compound & functional & remark & result \\
\hline
amorphous Mg70Cu21Au9 & r2SCAN & a learned potential made the glass & vibrational specific heat (harmonic, T = 500 K) 0.506 J/g·K; vibrational specific heat (harmonic, T = 600 K) 0.510 J/g·K \\
amorphous Al2O3-HfO2-ZrO2-TiO2 (molar ratio 35.1:32.4:21.6:10.8) & r2SCAN+rVV10 & a learned potential made the glass; this method failed its lab check; its conductivities tend to be low & AF thermal conductivity at 300 K 0.969 W/mK; 300 K thermal diffusivity 0.393 mm²/s \\
amorphous Al2O3-SrO (molar ratio 60:40) & r2SCAN+rVV10 & a learned potential made the glass; this method failed its lab check; its conductivities tend to be low & κAF(100 K) 0.427 W/mK; κAF(150 K) 0.622 W/mK; κAF(200 K) 0.764 W/mK; κAF(250 K) 0.867 W/mK; κAF(400 K) 1.04 W/mK; κAF(500 K) 1.10 W/mK \\
amorphous HfO2-TiO2-SiO2-Al2O3 (molar ratio 45.4:25.9:20.5:8.1) & r2SCAN+rVV10 & a learned potential made the glass & vibrational specific heat (harmonic, T = 500 K) 0.495 J/g·K; vibrational specific heat (harmonic, T = 600 K) 0.517 J/g·K \\
amorphous Si86B14 oxide & r2SCAN+rVV10 & a learned potential made the glass; this method failed its lab check; its conductivities tend to be low & κAF(600 K) 1.06 W/mK \\
amorphous ZnO-Ga2O3-SnO2 (molar ratio 64.4:14.9:20.7) & r2SCAN+rVV10 & a learned potential made the glass & mean Born effective charge (BEC) on gallium atoms 2.93 e; mean Born effective charge (BEC) on oxygen atoms -2.05 e; mean Born effective charge (BEC) on tin atoms 3.96 e; mean Born effective charge (BEC) on zinc atoms 2.16 e \\
amorphous Al2O3-Bi2O3 (molar ratio 50:50) & r2SCAN+rVV10 & a learned potential made the glass & glass-limit thermal conductivity at 300 K from Cahill's formula 0.69 W/mK; glass-limit thermal conductivity from Cahill's formula for T ≫ ΘD 0.73 W/mK; longitudinal sound velocity 3.73 km s⁻¹; transverse sound velocity 2.08 km s⁻¹ \\
amorphous Se63As37 & r2SCAN with HSE06's shift & a learned potential made the glass & refractive index (1550 nm) 2.799 \\